Calculated properties

Task: estimate the HSE06 with spin-orbit coupling result for Bi₂Sr₃Se₆ [R-3m, rhombohedral].
Answer: minimum direct gap minus fundamental gap from HSE06 with spin-orbit coupling 0.00 eV and HSE06 band gap reduction due to spin-orbit coupling 0.64 eV

Task: estimate the r2SCAN result for NiCo₂Si [Cmcm, orthorhombic].
Answer: formation energy -0.2 eV per atom